Simulation summary

Q: What does r2SCAN+rVV10 shifted to the HSE06 gap give for Cl<sub>3</sub>FPdRb<sub>2</sub> [#38]?
A: The direct absorption onset at α = 1 μm⁻¹ is 4.06 eV, the theoretical E<sub>onset</sub> − E<sub>g</sub> is 0.83 eV, the direct absorption onset at α = 10 μm⁻¹ is 4.80 eV, the direct absorption coefficient at 589 nm is 0.00 per μm and the ideal PCE at 0.5 μm absorber thickness (direct transitions only) is 0.6 %.

Q: What does DFT (r2SCAN) give for Ba2Y2O5 [P4/mmm]?
A: The ΔE(VB1–VB2) is 0.05 eV.

Q: What does hybrid DFT (HSE06) give for AcCl<sub>8</sub>MnTl<sub>2</sub> [#2]?
A: The theoretical E<sub>gap</sub> is 1.76 eV.

Task: estimate the DFT (r2SCAN) result for PrZnGa [P63/mmc].
Answer: plasma frequency 3.28 eV, rms Fermi velocity ⟨v_F²⟩^(1/2) 4.89 ×10⁵ m/s, interconnect figure of merit ρλ 26.5 ×10⁻¹⁶ Ω m², smallest principal plasma frequency 2.05 eV, maximum plasma frequency 3.74 eV and ρ × λ (best axis) 22.2 ×10⁻¹⁶ Ω m²

Task: estimate the DFT (r2SCAN) result for TiIr2 [C2/m].
Answer: ε″ (interband, 3 eV) 31 and ε″ (interband, 5 eV) 11

Task: estimate the hybrid DFT (HSE06) result for SrZr3N4 [P63/mmc].
Answer: theoretical E<sub>gap</sub> 0.00 eV

Q: What does hybrid DFT (HSE06) give for AgBaScSe<sub>3</sub> [#62]?
A: The theoretical direct band gap is 1.57 eV and the theoretical band gap with SOC is 1.54 eV.

Task: estimate the r2SCAN+rVV10 result for Ba<sub>2</sub>Se<sub>3</sub>Zn [#62].
Answer: m<sub>e</sub>*[010] 0.25 mₑ, a-axis electron effective mass 0.59 mₑ and c-axis electron effective mass 1.4 mₑ